Computed values

* α-cristobalite SiO$_2$(101) surface with 4.9 single silanol groups per nm², band of the antisymmetric Si-O stretch of O bonded to Ru and two Si (one mode per cell) at the reacting site after the step O-Ru(C5H5)* + H2O → O-Ru(OH)* + CpH (earlier: RuCp2 binds at O-H and loses Cp as CpH), 1.6 nm² cell: r²SCAN+rVV10 (remark: the product may have lower forms) mean length of the stretching bonds 1.654 Å, Cartesian force constant between the bond's two atoms (along the bond) 20.3 eV/Å², share of the named motion in the band 66 %